Relaxed structures from a DFT study of these cases:
- a Ga vacancy with added 3 H near the interface of Al2SiO5 on GaN(0001)
- a Ga vacancy near the interface of Al2SiO5 on GaN(0001)

They can include metastable forms and reference structures, such as a clean host or a free molecule. Learned potentials proposed many of the starting structures, and made any amorphous part.

A periodic cell (Al30Ga74H7N75O76Si15, charge +1, net moment 1 μB), relaxed in r2SCAN:
277
Lattice="11.4785 0 0 -0.4415 11.47 0 0.5053 -0.5656 23.5528" pbc="T T T"
N 3.593 0.924 0.024
N 7.243 8.608 0.039
N 1 10.136 0.033
N 0.474 1.665 0.055
N 2.702 3.964 0.083
N 8.08 5.555 0.076
N 10.289 7.847 0.057
N 9.388 10.874 0.07
Ga 8.464 0.725 0.489
Ga 5.389 1.494 0.489
Ga 7.577 3.734 0.54
Ga 3.643 7.535 0.529
Ga 10.692 3.005 0.638
Ga 4.513 4.516 0.575
Ga 1.422 5.295 0.619
Ga 9.885 6.005 0.597
Ga 6.703 6.83 0.617
Ga 0.591 8.333 0.646
Ga 5.853 9.836 0.551
Ga 2.823 10.555 0.579
Ga 2.249 2.192 0.679
Ga 8.944 9.083 0.709
Ga -0.324 11.38 0.708
N 8.478 0.689 2.476
N 5.402 1.446 2.474
N 7.606 3.74 2.51
N 3.624 7.562 2.537
N 5.853 9.884 2.521
N 2.763 10.62 2.548
N 2.299 2.192 2.608
N 10.697 2.981 2.588
N 4.517 4.5 2.556
N 1.434 5.296 2.576
N 9.837 6.04 2.561
N 6.732 6.812 2.584
N 0.569 8.335 2.583
N 8.957 9.103 2.63
N -0.338 11.38 2.628
Ga 5.843 3.226 3.147
Ga 6.722 0.189 3.157
Ga 3.65 0.926 3.184
Ga 0.534 1.701 3.238
Ga 8.919 2.467 3.162
Ga 2.752 3.996 3.179
Ga 11.151 4.766 3.202
Ga 8.06 5.522 3.16
Ga 4.954 6.29 3.155
Ga 1.887 7.062 3.219
Ga 10.281 7.818 3.216
Ga 7.166 8.603 3.183
Ga 4.086 9.346 3.16
Ga 1.011 10.117 3.224
Ga 9.359 10.901 3.211
N 6.728 0.184 5.127
N 8.932 2.465 5.126
N 5.844 3.228 5.116
N 2.748 3.989 5.147
N 8.066 5.52 5.126
N 4.96 6.292 5.146
N 7.168 8.605 5.142
N 4.078 9.357 5.135
N 3.638 0.935 5.151
N 0.545 1.698 5.189
N 11.157 4.759 5.155
N 1.875 7.064 5.175
N 10.276 7.831 5.17
N 0.995 10.123 5.179
N 9.373 10.897 5.162
Ga 4.517 4.502 5.722
Ga 6.738 6.807 5.699
Ga 11.58 -0.087 5.818
Ga 8.491 0.692 5.783
Ga 5.399 1.452 5.766
Ga 2.314 2.208 5.799
Ga 10.695 2.979 5.777
Ga 7.607 3.736 5.751
Ga 1.441 5.272 5.785
Ga 9.835 6.038 5.76
Ga 3.648 7.575 5.751
Ga 0.56 8.347 5.816
Ga 8.938 9.108 5.776
Ga 5.836 9.871 5.772
Ga 2.759 10.625 5.807
N 8.501 0.69 7.738
N 5.384 1.453 7.722
N 10.701 2.98 7.734
N 7.606 3.732 7.715
N 4.479 4.398 7.696
N 1.447 5.279 7.744
N 9.858 6.04 7.71
N 6.854 6.841 7.662
N 3.565 7.651 7.716
N 8.945 9.11 7.736
N 5.826 9.871 7.736
N 11.571 -0.092 7.788
N 2.3 2.202 7.777
N 0.564 8.367 7.777
N 2.743 10.63 7.779
H 5.957 6.561 8.04
H 4.702 5.309 8.082
H 4.237 7.012 8.126
Ga 6.724 0.199 8.34
Ga 8.113 5.504 8.307
Ga 3.638 0.93 8.41
Ga 0.52 1.694 8.391
Ga 8.947 2.469 8.372
Ga 5.855 3.207 8.376
Ga 2.712 3.983 8.412
Ga 11.162 4.756 8.358
Ga 1.842 7.058 8.407
Ga 10.273 7.832 8.356
Ga 7.184 8.637 8.36
Ga 4.071 9.387 8.44
Ga 9.36 10.879 8.421
Ga 0.988 10.146 8.471
N 8.079 5.543 10.227
N 6.711 0.225 10.264
N 8.946 2.493 10.335
N 5.812 3.261 10.314
N 11.172 4.756 10.311
N 1.888 7.057 10.335
N 10.297 7.814 10.293
N 7.142 8.579 10.29
N 3.635 0.917 10.383
N 0.497 1.692 10.356
N 2.736 4.002 10.373
N 4.064 9.308 10.383
N 9.307 10.86 10.403
N 0.974 10.175 10.486
N 4.93 6.259 10.673
Ga 5.402 1.452 10.947
Ga 2.276 2.194 10.897
Ga 7.598 3.792 10.861
Ga 9.841 6.042 10.863
Ga 6.769 6.796 10.883
Ga 0.56 8.333 10.95
Ga 5.841 9.887 10.906
Ga 8.438 0.715 10.968
Ga 10.697 3.006 10.985
Ga 1.429 5.301 10.985
Ga 8.913 9.028 11.009
Ga 11.482 -0.061 11.057
Ga 4.483 4.44 11.105
Ga 2.803 10.602 11.128
Ga 3.577 7.584 11.174
H 9.003 8.643 12.484
O 6.006 10.357 12.609
O 7.551 3.838 12.706
O 9.787 5.671 12.703
O 6.848 6.432 12.674
O 0.92 8.178 12.748
O 8.342 1.088 12.834
O 5.445 1.815 12.799
O 2.224 2.078 12.754
O 11.079 0.37 12.907
O 11.096 3.154 12.886
O 1.186 5.443 12.882
O 3.543 7.12 12.944
O 3.299 10.391 12.884
O 4.13 4.133 12.952
Al 7.103 2.26 13.417
Al 0.607 1.772 13.528
Al 11.129 4.825 13.507
Al 8.189 5.424 13.519
Al 3.853 2.215 13.625
Al 2.151 6.621 13.846
Al 9.496 0.18 13.892
O 8.131 10.089 14.012
Si 6.443 10.082 14.101
Si 0.534 8.808 14.184
Al 6.336 7.042 14.292
O 1.321 10.189 14.44
Si 2.865 10.762 14.382
Si 4.278 4.73 14.487
O 10.477 8.873 14.483
O 3.452 0.859 14.634
O 8.113 7.023 14.619
O 5.931 8.651 14.621
O 5.567 5.577 14.832
O 8.776 4.463 14.871
Al 8.821 8.628 14.858
O 7.094 2.411 15.084
O 2.957 5.496 15.132
O 1.142 7.53 15.086
O 6.465 -0.275 15.16
O 0.787 1.737 15.199
O 4.084 3.221 15.165
O 11.2 5.238 15.279
O 9.723 0.759 15.467
O 3.547 10.255 15.846
Si 9.767 4.747 16.041
O 8.605 9.226 16.426
Al 0.086 6.753 16.452
Al 1.063 0.828 16.581
Si 6.67 2.441 16.584
Al 5.609 -0.374 16.657
Al 3.627 2.405 16.797
O 5.305 1.522 16.856
O 10.107 3.366 16.872
O 0.752 10.58 16.875
Al 9.493 1.365 17.018
O 1.777 3.51 17.004
Al 2.777 5.048 17.009
O 9.689 6.112 16.956
O 6.608 3.9 17.22
O 2.688 0.975 17.307
O 1.456 6.188 17.434
O 11.143 8.155 17.404
Al 2.651 10.633 17.394
O 7.776 1.61 17.526
Al 11.713 3.24 17.728
O 3.886 6.613 17.702
O 6.703 6.791 17.724
O 4.015 3.895 17.775
Si 8.135 9.705 17.839
O 6.523 10.137 17.758
O 11.308 1.39 17.891
Si 0.38 9.428 17.974
O 9.362 -0.278 18.232
Al 8.423 6.741 18.231
O 2.015 9.06 18.197
O 4.203 10.807 18.216
Si 5.319 6.908 18.526
Al 2.408 7.336 18.458
Al 5.577 4.093 18.605
O 8.43 8.449 18.834
O 11.314 4.109 19.181
Al 5.437 10.073 19.222
O 11.235 10.194 19.216
Al 10.744 0.148 19.26
O 8.815 5.311 19.271
O 4.962 8.311 19.283
Al 7.541 1.723 19.384
O 9.163 2.542 19.447
O 6.206 2.819 19.64
O 5.393 5.595 19.555
Si 9.749 4.092 19.669
O 7.09 0.076 19.957
O 2.07 6.964 20.059
O 10.681 0.9 20.908
O 5.353 10.027 21.086
O 1.75 -0.372 21.294
O 7.664 1.962 21.345
O 1.419 2.565 21.298
O 10.109 3.814 21.297
O 2.333 4.723 21.303
O 9.392 7.301 21.293
O 6.361 7.497 21.343
O 8.048 9.862 21.341
O 4.614 2.604 21.415
O 0.238 8.646 21.446
O 2.936 9.045 21.358
Al 9.435 2.138 21.539
Si 6.244 2.929 21.512
O 6.703 4.473 21.502
Al 5.679 5.873 21.502
O 0.281 6.019 21.466
Si 2.429 6.35 21.496
O 4.06 6.676 21.505
Al 4.614 8.435 21.519
Si 6.759 10.806 21.475
Al 0.461 4.229 21.552
Al 7.937 8.142 21.684
Al 0.835 0.989 21.751
Al 3.053 3.201 21.786
Si 10.878 7.314 21.849
Si 1.525 9.591 21.807
H 4.049 0.361 22.556
H 8.547 5.002 22.608
H 9.897 10.233 22.604
N 7.183 -0.342 23.252
N 9.471 1.933 23.432
N 6.319 2.691 23.419
N 2.32 6.521 23.369
N 11.698 4.168 23.504
N 5.482 5.716 23.533
N 4.635 8.737 23.492

A periodic cell (Al30Ga74H7N75O76Si15, charge +1, net moment 1 μB), relaxed in r2SCAN:
277
Lattice="11.4785 0 0 -0.4415 11.47 0 0.5053 -0.5656 23.5528" pbc="T T T"
N 3.592 0.931 0.021
N 7.243 8.615 0.036
N 0.999 10.143 0.031
N 0.474 1.671 0.054
N 2.701 3.97 0.079
N 8.08 5.561 0.073
N 10.287 7.854 0.054
N 9.387 10.881 0.07
Ga 8.463 0.731 0.49
Ga 5.388 1.5 0.487
Ga 7.577 3.74 0.536
Ga 3.642 7.541 0.524
Ga 5.853 9.843 0.547
Ga 10.691 3.011 0.637
Ga 4.512 4.522 0.57
Ga 1.419 5.301 0.613
Ga 9.885 6.011 0.593
Ga 6.703 6.836 0.612
Ga 0.589 8.341 0.643
Ga 2.821 10.562 0.575
Ga 2.248 2.198 0.677
Ga 8.944 9.09 0.707
Ga -0.325 11.387 0.708
N 8.477 0.695 2.477
N 5.401 1.452 2.474
N 7.607 3.745 2.506
N 3.62 7.57 2.532
N 5.853 9.892 2.518
N 2.761 10.629 2.545
N 2.298 2.199 2.606
N 10.697 2.986 2.588
N 4.516 4.505 2.55
N 1.431 5.301 2.569
N 9.837 6.046 2.557
N 6.732 6.818 2.58
N 0.566 8.343 2.579
N 8.956 9.109 2.627
N -0.339 11.387 2.629
Ga 5.844 3.233 3.14
Ga 4.952 6.297 3.144
Ga 6.722 0.196 3.158
Ga 3.65 0.933 3.184
Ga 0.535 1.708 3.239
Ga 8.919 2.473 3.162
Ga 2.751 4.003 3.171
Ga 11.149 4.772 3.201
Ga 8.061 5.527 3.155
Ga 1.881 7.068 3.21
Ga 10.28 7.824 3.215
Ga 7.165 8.61 3.179
Ga 4.085 9.355 3.152
Ga 1.01 10.124 3.223
Ga 9.358 10.906 3.212
N 6.726 0.192 5.129
N 8.932 2.47 5.127
N 5.848 3.237 5.108
N 2.745 3.999 5.139
N 8.067 5.524 5.119
N 4.957 6.306 5.135
N 7.166 8.612 5.138
N 4.077 9.369 5.125
N 3.638 0.943 5.153
N 0.547 1.704 5.191
N 11.155 4.764 5.154
N 1.864 7.069 5.162
N 10.273 7.837 5.17
N 0.996 10.13 5.179
N 9.373 10.9 5.164
Ga 4.518 4.518 5.709
Ga 6.741 6.812 5.689
Ga 3.633 7.589 5.726
Ga 11.581 -0.081 5.819
Ga 8.491 0.697 5.783
Ga 5.399 1.465 5.766
Ga 2.317 2.22 5.8
Ga 10.695 2.984 5.778
Ga 7.609 3.742 5.75
Ga 1.438 5.279 5.783
Ga 9.833 6.043 5.76
Ga 0.557 8.353 5.814
Ga 8.934 9.112 5.779
Ga 5.834 9.876 5.771
Ga 2.76 10.633 5.808
N 6.837 6.823 7.649
N 8.502 0.691 7.739
N 5.386 1.469 7.725
N 10.702 2.983 7.735
N 7.614 3.737 7.716
N 4.461 4.327 7.651
N 1.442 5.284 7.743
N 9.856 6.043 7.71
N 3.561 7.637 7.687
N 8.932 9.103 7.74
N 5.824 9.872 7.735
N 11.571 -0.089 7.789
N 2.307 2.211 7.781
N 0.563 8.371 7.775
N 2.751 10.624 7.782
H 5.936 6.476 7.964
H 4.222 6.926 7.978
Ga 6.728 0.201 8.343
Ga 8.112 5.509 8.312
Ga 3.642 0.931 8.412
Ga 0.519 1.699 8.396
Ga 8.949 2.47 8.375
Ga 5.866 3.237 8.39
Ga 2.717 4.009 8.425
Ga 11.16 4.76 8.361
Ga 1.842 7.062 8.406
Ga 10.271 7.834 8.358
Ga 7.167 8.618 8.365
Ga 4.076 9.364 8.44
Ga 9.357 10.874 8.423
Ga 0.99 10.149 8.472
H 4.785 6.162 9.538
N 8.074 5.548 10.233
N 6.712 0.224 10.265
N 8.949 2.491 10.336
N 5.817 3.266 10.326
N 11.171 4.758 10.313
N 1.894 7.057 10.335
N 10.299 7.815 10.295
N 7.134 8.565 10.295
N 3.639 0.915 10.384
N 0.499 1.693 10.359
N 2.74 4.007 10.383
N 4.066 9.294 10.385
N 9.307 10.856 10.405
N 4.918 6.244 10.543
N 0.977 10.175 10.485
Ga 5.404 1.454 10.949
Ga 2.28 2.196 10.899
Ga 7.606 3.793 10.869
Ga 9.837 6.044 10.866
Ga 6.746 6.784 10.91
Ga 0.565 8.332 10.95
Ga 5.841 9.884 10.907
Ga 8.44 0.713 10.97
Ga 10.7 3.007 10.988
Ga 1.427 5.305 10.991
Ga 8.908 9.021 11.009
Ga 11.483 -0.063 11.058
Ga 4.489 4.449 11.124
Ga 2.807 10.595 11.126
Ga 3.591 7.564 11.188
H 8.992 8.638 12.484
O 6.012 10.359 12.608
O 7.565 3.833 12.711
O 9.79 5.675 12.706
O 6.837 6.406 12.689
O 0.922 8.182 12.748
O 8.346 1.086 12.835
O 5.449 1.819 12.801
O 2.23 2.086 12.755
O 11.084 0.372 12.907
O 11.099 3.156 12.888
O 1.185 5.446 12.886
O 3.546 7.1 12.948
O 3.304 10.393 12.882
O 4.144 4.146 12.96
Al 7.109 2.259 13.419
Al 0.612 1.776 13.528
Al 11.129 4.827 13.511
Al 8.192 5.431 13.524
Al 3.859 2.22 13.629
Al 2.153 6.624 13.85
Al 9.502 0.18 13.894
O 8.135 10.09 14.015
Si 6.448 10.082 14.101
Si 0.537 8.813 14.184
Al 6.347 7.04 14.303
O 1.326 10.193 14.439
Si 2.87 10.764 14.381
Si 4.281 4.74 14.498
O 10.48 8.884 14.48
O 3.457 0.861 14.634
O 8.123 7.028 14.631
O 5.935 8.651 14.618
O 8.778 4.466 14.876
O 5.566 5.586 14.86
Al 8.826 8.631 14.865
O 7.098 2.411 15.086
O 2.953 5.496 15.139
O 1.142 7.535 15.087
O 6.468 -0.274 15.158
O 0.792 1.742 15.199
O 4.085 3.226 15.168
O 11.201 5.242 15.282
O 9.728 0.764 15.468
O 3.551 10.258 15.845
Si 9.768 4.752 16.046
O 8.614 9.238 16.43
Al 0.087 6.758 16.453
Al 1.066 0.837 16.583
Si 6.673 2.445 16.585
Al 5.611 -0.372 16.655
Al 3.633 2.409 16.798
O 5.309 1.525 16.857
O 10.109 3.372 16.88
O 0.754 10.588 16.875
Al 9.496 1.37 17.019
O 1.774 3.515 17.012
Al 2.774 5.051 17.012
O 9.692 6.117 16.962
O 6.61 3.903 17.221
O 2.692 0.981 17.308
O 1.455 6.193 17.437
O 11.144 8.162 17.402
Al 2.653 10.638 17.392
O 7.779 1.615 17.527
Al 11.713 3.246 17.738
O 3.885 6.618 17.704
O 6.703 6.798 17.725
O 4.015 3.899 17.776
Si 8.137 9.711 17.842
O 6.525 10.141 17.758
O 11.309 1.396 17.894
Si 0.381 9.435 17.972
O 9.362 -0.271 18.237
Al 8.423 6.747 18.232
O 2.016 9.066 18.195
O 4.204 10.812 18.216
Si 5.318 6.913 18.527
Al 2.408 7.343 18.457
Al 5.578 4.098 18.605
O 8.43 8.455 18.837
O 11.314 4.114 19.194
Al 5.437 10.078 19.221
O 11.236 10.199 19.215
Al 10.745 0.153 19.262
O 8.812 5.316 19.273
O 4.962 8.316 19.285
Al 7.541 1.727 19.384
O 9.162 2.548 19.45
O 6.207 2.824 19.64
O 5.393 5.6 19.555
Si 9.745 4.098 19.674
O 7.089 0.081 19.956
O 2.069 6.973 20.059
O 10.681 0.905 20.909
O 5.354 10.033 21.086
O 1.749 -0.365 21.292
O 7.663 1.964 21.346
O 1.418 2.57 21.294
O 10.103 3.821 21.302
O 2.333 4.729 21.299
O 9.391 7.306 21.29
O 6.361 7.502 21.342
O 8.049 9.869 21.34
O 4.613 2.609 21.413
O 0.237 8.652 21.444
O 2.936 9.053 21.357
Al 9.434 2.143 21.538
Si 6.243 2.933 21.509
Al 0.458 4.234 21.543
O 6.702 4.477 21.502
Al 5.679 5.878 21.5
O 0.28 6.024 21.463
Si 2.428 6.356 21.494
O 4.059 6.682 21.505
Al 4.614 8.441 21.515
Si 6.76 10.813 21.474
Al 7.937 8.149 21.681
Al 0.834 0.995 21.751
Al 3.052 3.206 21.782
Si 10.877 7.32 21.846
Si 1.524 9.598 21.805
H 4.05 0.369 22.553
H 8.547 5.007 22.605
H 9.897 10.241 22.603
N 7.183 -0.336 23.252
N 9.47 1.937 23.432
N 6.318 2.696 23.418
N 2.318 6.527 23.366
N 11.697 4.173 23.499
N 5.481 5.723 23.531
N 4.634 8.743 23.49

A periodic cell (Al30Ga74H7N75O76Si15, charge +2), relaxed in r2SCAN:
277
Lattice="11.4785 0 0 -0.4415 11.47 0 0.5053 -0.5656 23.5528" pbc="T T T"
N 3.584 0.926 0.018
N 4.966 6.284 0
N 7.239 8.61 0.025
N 0.992 10.14 0.033
N 0.464 1.668 0.056
N 2.692 3.964 0.076
N 8.073 5.557 0.069
N 10.283 7.848 0.056
N 9.381 10.877 0.07
Ga 8.459 0.73 0.489
Ga 5.381 1.491 0.486
Ga 7.569 3.736 0.538
Ga 3.624 7.545 0.521
Ga 5.851 9.84 0.541
Ga 10.682 3.01 0.636
Ga 4.497 4.51 0.574
Ga 1.41 5.296 0.614
Ga 9.877 6.007 0.598
Ga 6.703 6.837 0.604
Ga 0.581 8.339 0.648
Ga 2.813 10.561 0.575
Ga 2.239 2.191 0.676
Ga 8.937 9.087 0.707
Ga -0.334 11.384 0.709
N 8.474 0.692 2.475
N 5.396 1.444 2.469
N 7.6 3.743 2.507
N 4.508 4.5 2.55
N 3.616 7.567 2.526
N 5.852 9.885 2.511
N 2.756 10.623 2.542
N 2.291 2.193 2.604
N 10.691 2.984 2.588
N 1.423 5.297 2.571
N 9.827 6.042 2.563
N 6.724 6.814 2.568
N 0.56 8.338 2.583
N 8.948 9.102 2.628
N -0.345 11.38 2.63
Ga 5.84 3.222 3.143
Ga 6.72 0.189 3.157
Ga 3.646 0.928 3.185
Ga 0.529 1.702 3.241
Ga 8.914 2.469 3.166
Ga 2.742 3.994 3.177
Ga 11.14 4.768 3.209
Ga 8.046 5.527 3.169
Ga 4.95 6.291 3.154
Ga 1.878 7.062 3.214
Ga 10.272 7.818 3.224
Ga 7.157 8.599 3.189
Ga 4.086 9.354 3.153
Ga 1.006 10.119 3.228
Ga 9.352 10.9 3.217
N 6.725 0.186 5.122
N 3.633 0.939 5.148
N 8.929 2.468 5.125
N 5.842 3.225 5.103
N 2.736 3.991 5.137
N 8.049 5.523 5.129
N 4.943 6.293 5.121
N 7.156 8.598 5.139
N 4.076 9.368 5.118
N 0.541 1.699 5.19
N 11.146 4.765 5.16
N 1.865 7.067 5.163
N 10.268 7.83 5.176
N 0.991 10.123 5.18
N 9.368 10.892 5.165
Ga 4.513 4.499 5.708
Ga 3.638 7.588 5.733
Ga 11.574 -0.085 5.825
Ga 8.486 0.695 5.787
Ga 5.397 1.454 5.77
Ga 2.311 2.214 5.807
Ga 10.689 2.981 5.786
Ga 7.6 3.738 5.762
Ga 1.434 5.279 5.791
Ga 9.81 6.041 5.779
Ga 6.704 6.808 5.78
Ga 0.552 8.349 5.824
Ga 8.918 9.104 5.792
Ga 5.834 9.873 5.777
Ga 2.756 10.63 5.81
N 8.508 0.693 7.737
N 5.393 1.449 7.72
N 10.71 2.982 7.735
N 7.613 3.729 7.717
N 4.506 4.413 7.668
N 1.451 5.284 7.742
N 9.844 6.033 7.722
N 6.793 6.819 7.678
N 3.595 7.654 7.685
N 8.946 9.107 7.747
N 5.837 9.869 7.736
N 11.579 -0.089 7.788
N 2.317 2.22 7.779
N 0.58 8.357 7.783
N 2.748 10.632 7.777
H 4.867 5.33 7.928
H 4.386 7.071 7.955
Ga 6.735 0.191 8.343
Ga 8.034 5.538 8.315
Ga 3.647 0.933 8.412
Ga 0.535 1.701 8.397
Ga 8.952 2.476 8.377
Ga 5.861 3.209 8.371
Ga 2.747 4.01 8.414
Ga 11.163 4.757 8.368
Ga 1.888 7.053 8.413
Ga 10.274 7.823 8.359
Ga 7.153 8.555 8.35
Ga 4.081 9.383 8.436
Ga 9.36 10.878 8.419
Ga 0.996 10.145 8.475
H 4.872 6.245 9.549
N 8.083 5.545 10.242
N 6.721 0.225 10.268
N 8.958 2.493 10.336
N 5.82 3.266 10.312
N 11.185 4.757 10.314
N 1.911 7.059 10.338
N 10.31 7.81 10.302
N 7.156 8.571 10.305
N 3.646 0.918 10.38
N 0.511 1.696 10.356
N 2.755 4.011 10.373
N 4.075 9.303 10.382
N 9.321 10.866 10.396
N 0.986 10.175 10.483
N 4.937 6.263 10.563
Ga 5.411 1.459 10.945
Ga 2.291 2.204 10.896
Ga 7.608 3.793 10.864
Ga 9.841 6.034 10.867
Ga 6.763 6.789 10.923
Ga 5.851 9.887 10.901
Ga 8.449 0.718 10.966
Ga 10.708 3.007 10.99
Ga 1.443 5.306 10.99
Ga 0.58 8.331 10.952
Ga 8.92 9.038 10.985
Ga 11.495 -0.058 11.056
Ga 4.503 4.462 11.111
Ga 2.816 10.603 11.125
Ga 3.608 7.573 11.198
H 9.059 8.706 12.479
O 6.013 10.325 12.616
O 7.573 3.826 12.708
O 9.802 5.673 12.708
O 6.865 6.413 12.703
O 0.928 8.182 12.748
O 8.352 1.071 12.834
O 5.458 1.812 12.799
O 2.24 2.085 12.753
O 11.094 0.369 12.903
O 11.108 3.154 12.886
O 1.197 5.445 12.884
O 3.314 10.409 12.882
O 4.157 4.149 12.952
O 3.554 7.113 12.957
Al 7.119 2.252 13.416
Al 0.621 1.775 13.524
Al 11.143 4.825 13.51
Al 8.205 5.421 13.525
Al 3.869 2.221 13.623
Al 9.514 0.171 13.888
Al 2.161 6.625 13.85
O 8.143 10.072 14.013
Si 6.452 10.065 14.11
Si 0.546 8.813 14.185
Al 6.366 7.031 14.319
O 1.337 10.192 14.438
Si 2.877 10.771 14.382
Si 4.29 4.74 14.491
O 10.488 8.886 14.483
O 3.46 0.869 14.641
O 8.142 7.021 14.648
O 5.948 8.639 14.647
O 8.783 4.455 14.879
O 5.575 5.58 14.864
Al 8.841 8.621 14.882
O 7.116 2.397 15.084
O 2.958 5.49 15.134
O 1.147 7.533 15.088
O 6.481 -0.282 15.16
O 0.783 1.736 15.197
O 4.095 3.225 15.161
O 11.205 5.238 15.284
O 9.733 0.745 15.468
O 3.559 10.262 15.845
Si 9.773 4.747 16.047
Al 0.09 6.755 16.448
O 8.621 9.241 16.439
Al 1.069 0.841 16.587
Si 6.683 2.44 16.58
Al 5.614 -0.378 16.653
Al 3.645 2.397 16.783
O 5.319 1.52 16.855
O 10.108 3.37 16.891
O 0.755 10.59 16.874
Al 9.501 1.365 17.016
O 1.764 3.511 17.011
Al 2.767 5.039 16.996
O 9.696 6.11 16.966
O 6.616 3.898 17.217
O 2.696 0.981 17.308
O 1.457 6.186 17.434
O 11.147 8.158 17.4
Al 2.653 10.638 17.39
O 7.787 1.617 17.533
O 3.89 6.624 17.689
O 6.705 6.8 17.713
Al 11.711 3.246 17.75
O 4.013 3.895 17.764
O 6.527 10.138 17.764
O 11.308 1.394 17.9
Si 8.139 9.711 17.851
Si 0.382 9.433 17.968
O 9.361 -0.273 18.245
Al 8.426 6.745 18.222
O 2.018 9.065 18.189
O 4.205 10.81 18.215
Al 2.411 7.342 18.44
Si 5.318 6.922 18.505
Al 5.573 4.097 18.586
O 8.427 8.449 18.843
O 11.312 4.114 19.213
Al 5.435 10.079 19.22
O 11.239 10.193 19.215
Al 10.748 0.147 19.263
O 8.799 5.317 19.276
O 4.964 8.312 19.291
Al 7.536 1.732 19.382
O 9.155 2.552 19.474
O 5.395 5.605 19.54
O 6.206 2.84 19.647
Si 9.738 4.104 19.68
O 7.085 0.088 19.962
O 2.087 6.974 20.049
O 10.672 0.903 20.911
O 5.352 10.029 21.085
O 1.746 -0.364 21.297
O 1.407 2.565 21.295
O 10.093 3.837 21.311
O 2.332 4.719 21.292
O 9.396 7.286 21.291
O 6.357 7.497 21.342
O 8.046 9.864 21.337
O 7.648 1.972 21.356
O 4.599 2.576 21.413
Al 5.657 5.886 21.43
O 0.231 8.654 21.445
O 2.928 9.049 21.359
Al 9.426 2.149 21.53
Si 6.222 2.917 21.509
Al 0.454 4.228 21.529
O 6.653 4.477 21.524
O 0.319 6.038 21.471
Si 2.397 6.346 21.492
O 4.044 6.674 21.514
Al 4.603 8.441 21.508
Si 6.757 10.809 21.472
Al 7.942 8.143 21.664
Al 0.822 0.991 21.751
Al 3.043 3.193 21.776
Si 10.881 7.32 21.849
Si 1.517 9.6 21.805
H 4.041 0.365 22.55
H 8.556 5.005 22.601
H 9.89 10.238 22.603
N 7.18 -0.34 23.25
N 9.462 1.938 23.43
N 6.306 2.694 23.423
N 2.312 6.522 23.371
N 11.69 4.172 23.496
N 4.628 8.74 23.487
